{"formula": "Co2CuAl3", "sg": "Cmmm", "xc": "SevenNet-0 (machine-learned potential)", "mean atomic volume [Å³ per atom]": 12}
{"formula": "Ca4CdSn2", "sg": "R-3m", "xc": "r²SCAN", "mean atomic volume [Å³ per atom]": 31}
{"formula": "SrCaMgH6", "sg": "P-3m1", "case": "2 + 2 superlattice", "xc": "HSE", "mean atomic volume [Å³ per atom]": 11}
{"formula": "CsTlPdSe2", "sg": "Imm2", "xc": "HSE", "mean atomic volume [Å³ per atom]": 31}
{"formula": "Y6Ga2CN", "sg": "P4/mmm", "case": "2 + 2 superlattice", "xc": "PET-MAD-S 1.6 (machine-learned potential)", "mean atomic volume [Å³ per atom]": 22}
{"formula": "NbWB4", "sg": "R-3m", "case": "2 + 2 superlattice", "xc": "MACE-MPA-0 (machine-learned potential)", "mean atomic volume [Å³ per atom]": 10}
{"formula": "HfZrIr3Ni3", "sg": "Pmmm", "case": "2/2 superlattice", "xc": "r²SCAN", "mean atomic volume [Å³ per atom]": 14}
{"formula": "Mg2Pd3Au3", "sg": "Pmm2", "case": "1/1 superlattice", "xc": "r²SCAN", "mean atomic volume [Å³ per atom]": 16}